According to transition-state theory on ωB97M-V//r²SCAN+rVV10, the reaction O-H* + Ir(acac)3 → O-Ir(acac)2* + Hacac (Ir(acac)3 = tris(acetylacetonato)iridium) at a full inhibitor layer of (dimethylamino)trimethylsilane (bound by SiMe3(NMe2) + H* → SiC3H9* + C2H7N; 2.8 per nm²), less one molecule per cell, on amorphous SiO2 with 4.1 OH/nm² (1.45 nm² supercell, gas pressure 10 Pa) (remark: not checked against measurements; one patch of a glass that a learned potential made; the slab has a lower form; with estimated vibrations) has an Arrhenius desorption energy E_des of the gaseous product, T = 250 °C of 1.13 eV and a 250 °C desorption rate constant of the gaseous product, as log10(k/s⁻¹) of 6.9.
According to HSE06 on r²SCAN geometries, an O atom (bonded to 1 In, 2 Ga and 1 Zn; 3.67 Å from the defect) at an O vacancy holding two H (charge 0; as two H on metals; the missing O was bonded to 2 Ga and 1 Zn; nearest metals Ga at 1.9 Å, Zn at 2.1 Å, Ga at 2.5 Å, Ga at 3.1 Å and Zn at 3.4 Å) in non-crystalline InGaZnO4 (remark: such values missed their lab check; a learned potential made the glass) has an electric quadrupole coupling constant C_Q of the O-17 nucleus of -3.28 MHz.
At the r²SCAN-D4//ωB97X-D3(BJ) level, the gas-phase dissociation BMeF → BMe + F (remark: not checked against measurements) shows a bond dissociation energy at 0 K of 6.36 eV.
According to DFT-HSE06, wurtzite GaN with Mg on 33.3% of the cation sites and Nb on 16.7% of the cation sites (stress-free, one quasi-random Ga24Mg16Nb8N48 cell) (remark: this method missed its lab check) has a calculated VBM–CBM gap (counting any defect levels) of 2.5 eV.
At the DFT-r2SCAN level, P42/nmc-phase ZrO2 whose cation sites are 6.25% Sc and whose O sites are 1.56% vacant, the vacancies compensating the dopant (polar-phase (111) in-plane lattice, ε∥ = 0%, this phase in its lowest-energy epitaxial orientation, single quasirandom Zr30Sc2O63 supercell) (remark: not checked against measurements) shows a calculated VBM–CBM gap (counting any defect levels) of 4.5 eV.
At the r²SCAN+rVV10 level, an antiparallel bilayer of BN in Ab Cb stacking (sites lettered from the bottom, anions in capitals) shows a vertical separation between the closest atomic planes of neighboring layers of 3.333 Å, an interlayer shear phonon frequency with the layers treated as rigid of 27.7 cm⁻¹ and an ω_LBM (rigid layers) of 86.1 cm⁻¹.
At the ωB97M-V//ωB97X-D3(BJ) level, gaseous SiH2(NHtBu)2 (name: bis(tert-butylamino)silane (BTBAS)) shows a cation relaxation energy (E_relaxed − E_neutral geometry) of -0.42 eV.
According to RPBE//rev-vdW-DF2, atomic I adsorbed on Mo/N-terminated β-Mo2N(001) (remark: the same calculation in rev-vdW-DF2 missed its lab check on binding energies) has a Gibbs free energy change on adsorption (harmonic) at 200 °C and 10 Pa of -2.08 eV, a Gibbs free energy change on adsorption (harmonic) at 300 °C and 10 Pa of -1.87 eV and a Gibbs free energy change on adsorption (harmonic) at 400 °C and 10 Pa of -1.67 eV.
At the rev-vdW-DF2 level, Hf in place of one Si atom 0.6 Å below the Ni-terminated δ-Ni2Si(100) surface (axes b < a < c) (remark: this method missed its lab check on pure metals; reference state: metastable, as a structure with a displaced host atom lies lower) shows a solute segregation energy (zero at the corresponding site 3.5 Å deep, negative where this site is more stable) of 0.00 eV.
According to PBEsol on rescaled r²SCAN geometries (VASP), Si-site O at the (111) ISF in cubic silicon (Si) in Fd-3m, no. 227 (q = 0, with respect to the same defect in the bulk) (remark: not checked against measurements) has a site energy at 0.4 Å from the fault center (hexagonal stacking) of -0.048 eV and a site energy at 2.8 Å from the fault center (hexagonal stacking) of 0.019 eV.
At the r²SCAN+rVV10 level, the band of the C-H stretch of CH bonded to two C and Ru (the lower in wavenumber of 2 such; 2 modes per cell) at the reacting site after the step aniline → NHPh* + H* (aniline dissociates at a bond to H) on bare Ru(0001) (1.0 nm² cell) (remark: the product may have lower forms) shows a ⟨d⟩ of the stretching bonds of 1.093 Å and a Cartesian IFC between the bonded atoms in the bond direction of 30.4 eV/Å².
According to DFT-r2SCAN, a Zn atom (bonded to 4 O; 3.73 Å from the defect) at an O vacancy holding one H (charge +1; as H on metal; the missing O was bonded to 2 Ga and 1 Zn; nearest metals Ga at 1.7 Å, Zn at 1.8 Å, Ga at 3.0 Å, Zn at 3.5 Å and Zn at 3.5 Å) in amorphous Ga-Zn oxide (Ga:Zn = 1:5) (remark: such values missed their lab check; a learned potential made the glass; includes a lasting rearrangement of the glass) has a QCC C_Q for Zn-67 of -17.4 MHz and an electric-field-gradient (EFG) asymmetry η of 0.47.
At the r²SCAN+rVV10 level, the reaction C2H5* + H* → C2H6(g) (recombinative desorption) at two neighbouring top atoms (Ga-C2H5 and Ga-H) on GaN(0001) with H background coverage around the reaction site (75% H coverage of the top-layer atoms, lateral cell area 1.05 nm²) shows a zero-point energy correction to the activation energy of -0.08 eV and a ZPE correction to the reaction energy, with separated products as the final state of 0.03 eV.
According to DFT-r2SCAN, bcc W(100) capped with a thin melt-quenched SiOCH layer (layer coverage 53 nm⁻², mean over 2 configurations, surface supercell area 161 Å²) (remark: not checked against measurements; a learned potential made the layer; the bare face reconstructs in this cell; a lower electronic state was found but not used) has a fraction of reflected electrons with conserved in-plane wavevector of 0.44 and a probability of electron reflection into another band of 0.42.
At the transition-state theory on r²SCAN+rVV10 level, one H2O molecule in H-free a-SiO_xC_y with 9 at.% C (cell composition Si42C10O64) (at one supercell's bottleneck, ringed by 7 Si, 2 C and 5 O atoms and centred 1.54 Å from the nearest atom of the empty host, with a closest H–O contact of 1.69 Å) (remark: not checked against measurements; the glass is a bond-switching model; for the intact gas, which may also react with the glass; uncertain by an order of magnitude or more; a real film may be far more permeable) shows a decimal logarithm of the permeability P (mol m⁻¹ s⁻¹ Pa⁻¹) of that simulation cell in the dilute-gas limit at 200 °C of -24.9, a decimal logarithm of the permeability P (mol m⁻¹ s⁻¹ Pa⁻¹) of that simulation cell in the dilute-gas limit at 400 °C of -22.2 and a decimal logarithm of the permeability P (mol m⁻¹ s⁻¹ Pa⁻¹) of that simulation cell in the dilute-gas limit at 900 °C of -19.4.
At the CCSD(T)//PBE0-D3(BJ) level, the gas-phase reaction BF3(SMe2) → BF3 + Me2S shows a BDE_298 of 35.7 kJ mol⁻¹.
At the rev-vdW-DF2 level, the reaction AlH3(N(CH3)3)* → AlH2(N(CH3)3)* + H* on Al/Ni-terminated NiAl(110) precovered with 8.5 CO per nm² (supercell area of 0.94 nm²) (remark: this method missed its lab check on clean surfaces' barriers; the saddle has no imaginary mode on a rigid slab; the layer rearranges into a higher form than its reference, and a lower one may exist) shows a barrier height from the adsorbed reactant to the transition state of 0.18 eV, a transition-state energy relative to the gas-phase reactant of -0.65 eV and a transition-state energy relative to that on the clean surface, both referenced to the gas phase of 1.20 eV.
According to ωB97X-D3(BJ), gaseous LaCl2Br⁺ (doublet, cation of: bromodichlorolanthanum) has a zero-point energy correction of 0.073 eV.
At the LAK ΔSCF on r²SCAN geometries level, a Zn atom (neighbours O at 1.92, 1.94, 2.01 and 2.02 Å; nearest metal Zn at 2.74 Å) in non-crystalline Ga-Zn oxide of metal composition Ga:Zn = 1:2 (defect-free, melt-quenched sample 1) (remark: not checked against measurements; a learned potential made the glass) shows a core-electron binding energy shift ΔCEBE of Zn 2p from the Zn mean in the defect-free film of 0.33 eV.
According to transition-state theory on optB88-vdW//r²SCAN+rVV10, bis(ethylcyclopentadienyl)ruthenium adsorbed on a full inhibitor layer of acetylacetone (enol) (bound by Hacac → C5H7O2* + ½ H2; 2.7 per nm²) on bare Cu(111) surface (1.48 nm² supercell, gas pressure 10 Pa) (remark: not checked against measurements; with estimated vibrations) has a log10 θ_mol,eq (fractional, non-reactive) at 250 °C of -6.6.
At the PBE0-D3(BJ)/SMD//B3LYP-D4 with 12 explicit outer waters level, the loss of H⁺ from the neutral complex [Hf(HPO4)(OH)2(H2O)3] to give [Hf(HPO4)(OH)3(H2O)2]⁻ in water (ligand, in any protonation state: phosphate) (remark: the same calculation in ωB97M-V/SMD missed its lab check; the method's mean absolute error on like measurements is 2.2 log units) shows a pK_a at 25 °C of 1.0.
According to rev-vdW-DF2 on r²SCAN+rVV10 geometries, one Cu atom on suspended single-layer 1T-HfSe2 with a closest-spaced pair of V_Se, one per face (remark: the same calculation in r2SCAN+rVV10 missed its lab check; the empty opening is metastable) has an Eb at the lowest-energy site, relative to the free atom (positive = bound) of 3.54 eV, a transition-state energy relative to the isolated atom, for passage through the sheet of -3.03 eV, a most favourable site energy, adatom on the perfect sheet taken as zero of -1.01 eV and an energy of the penetration transition state referenced to the adatom on the pristine sheet of -0.49 eV.
At the r²SCAN+rVV10 level, a near-interface N dangling bond back-bonded to two Si for Si4O5N2 on Si(001) (4.6 Å into the amorphous Si4O5N2 from interface 2, total charge 0, reaction: N-H + H′2 → N-H′ + HH′) (remark: one path at one site in one model; not checked against measurements) shows a transition-state energy relative to the isolated neutral passivated site and gas-phase H2 of 3.02 eV and a final-state energy minus the summed energies of the separate neutral passivated site and gas-phase H2 molecule of -0.04 eV.
At the r²SCAN molecular dynamics level, a recoiling O atom in Al2O3 (corundum structure, bonded to 4 Al, 190-atom cell at 0 K, kicked along [-0.23 1 -0.77 0.51], 55° from pointing at a bonded neighbour, on a line that passes 0.7 Å from the O atom 2.6 Å ahead) (remark: this method missed its lab check in oxides; from the kinematics of one head-on collision with a free atom) shows a minimum incident Xe ion energy to transfer the threshold displacement energy (any surviving defect) of 96.6 eV and an electron beam energy threshold for any lasting displacement damage of 224 keV.
According to LAK, Si on Hf's site in a stack of amorphous HfO2 between TaN(001) electrodes (2.4 Å from the outermost atomic plane of the electrode at interface 1, coordinated by 1 N and 6 O, 8.0×10¹³ cm⁻²) (remark: one site in one model; includes a wider rearrangement of the stack; only its sign was checked against measurements) has a change in electron barrier height, ΔΦB,n (positive = higher EWF) of -0.07 eV.
According to r²SCAN+rVV10, the reaction HfCl4 → HfCl3* + Cl* at a full inhibitor layer of diethyl disulfide (bound by Et2S2 → 2 C2H5S*; 2.7 per nm²) on bare W(110) surface (surface cell area 1.48 nm²) (remark: not checked against measurements; the inhibitors move aside, over an unknown barrier) has an E(adsorbed products) − E(separated reactants) of -0.63 eV.
According to r²SCAN+rVV10, a surface Ir atom (bonded to 9 Ir, and to Al of the adsorbate; 1.3 Å below the adsorbate-free surface's top heavy atom) beside reacted AlEt3 (split into C4H10Al (on Ir and O) and C2H5 (on O)) on Ir(111)-(2×2) with 0.25 ML of O in fcc sites (adsorbate coverage of 0.98 per nm²) (remark: other products may be lower) has a shortest Ir–Ir bond length of 2.64 Å, a longest Ir–Ir bond length of 2.79 Å and a d(Ir–Al_ads) of 2.46 Å.
According to ωB97M-V/C-PCM//B3LYP-D4, Si-Si bond cleavage by aqueous HF in the SiH2(OH)-Si(SiH3)2GeH3 cluster model of SiGe (1 M etchant, 3 more waters treated explicitly, associative channel) (remark: this method missed its lab check) has a G_rel of the reactant complex (RC) at 25 °C, with the infinitely separated reactants set to zero of 29.0 kJ mol⁻¹, a free energy of TS1 with respect to the isolated reactants at 25 °C (Si–F formation with 2 H transfers) of 66.1 kJ mol⁻¹, a Gibbs free energy of the first intermediate (adduct) relative to the separated reactants at 25 °C of 61.6 kJ mol⁻¹, a free energy of the Si–Si cleavage transition state TS2 at 25 °C relative to the reactants at infinite separation of 64.3 kJ mol⁻¹, a ΔG(IM2) relative to isolated reactants (bond cleaved, new group on central atom, T = 25 °C) of 52.0 kJ mol⁻¹ and a Gibbs free energy change from the separated reactants to the product complex at 25 °C of -75.4 kJ mol⁻¹.
According to DFT-HSE06, Co replacing Zr in baddeleyite (zirconium dioxide) (charge-state-specific ground-state geometry) (remark: the supercell may bias an open shell's anisotropy; not checked against measurements) has a ΔEf (q = 0) at a hydrostatic volume change ΔV/V0 = -1.5% of -31 meV, a ΔEf (q = 0) at a hydrostatic volume change ΔV/V0 = +1.5% of 34 meV, a ΔE_form (-2% biaxial strain, (001) plane, q = 0) of -212 meV, a ΔE_form (+2% biaxial strain, (001) plane, q = 0) of 156 meV, a ΔEf (q = 0) at -1% strain under uniaxial stress along [100] of -7 meV and a ΔEf (q = 0) at +1% strain under uniaxial stress along [100] of 7 meV.
At the DFT-r2SCAN level, a Zn atom (bonded to 4 O; 2.69 Å from the defect) at interstitial H (charge +1; as a hydroxyl; nearest metals Zn at 2.4 Å, Zn at 2.5 Å, Zn at 2.7 Å, Ga at 2.9 Å and In at 2.9 Å) in amorphous In-Ga-Zn oxide (In:Ga:Zn = 1:3:6) (remark: not checked against measurements; a learned potential made the glass; without the cell's charged background, about 0.2 eV higher per unit of positive charge; with the core hole its sign may differ) shows an initial-state zinc 1s core-electron binding energy minus its mean value in the film without defects of -0.62 eV and a Zn 1s binding energy shift in the initial-state approximation, relative to the same atom without the defect of 0.29 eV.
At the DFT-HSE06 level, W substitutional at the Pt site of freestanding single-layer 1T-PtSe2 (remark: such values missed their lab check) shows a (1+/0) donor level above the valence band of 0.67 eV, a donor ionization energy (1+/0) of 1.31 eV, a vacuum-aligned ε(+1/0) of -5.47 eV, an acceptor ionization energy (0/1−) of 1.52 eV, a (0/1−) acceptor level below the conduction band of 0.45 eV and a vacuum-aligned ε(0/-1) of -4.61 eV.
According to RPBE//rev-vdW-DF2, the decomposition CH3CH2CH3* → CH3CH2CH2* + H* over Si-terminated IrSi(011), indexed with b < a < c has a transition-state energy relative to the gas-phase reactant of 1.48 eV.